| formula | method | Pt-C distance (new bond in the first product) [Å] | Pt-C Mayer bond order (new bond in the first product) | Hirshfeld charge on the Pt in the first product [e] | Ga-Cl distance (new bond in the second product) [Å] | Ga-Cl Mayer bond order (new bond in the second product) | Hirshfeld charge on the Ga in the second product [e] |
|---|---|---|---|---|---|---|---|
| exchange reaction PtCl2(CO)2(g) + Ga(CH3)3(g) → Pt(CH3)Cl(CO)2(g) + Ga(CH3)2Cl(g) | ωB97X-D3(BJ) | 2.07 | 0.87 | 0.30 | 2.17 | 1.04 | 0.53 |